First-principles data

Task: estimate the DSH result for trigonal Mg2CdZnS4 [P3m1, trigonal].
Answer: calculated widest gap near the Fermi level 3.611 eV and calculated gap between filled and empty levels 3.611 eV

Q: What does AM05 give for tetragonal Ti2Ni12AlGa [I4/mmm, tetragonal] (remark: doubtful: it includes the strain energy of another functional's geometry)?
A: The formation energy is -0.5 eV/atom.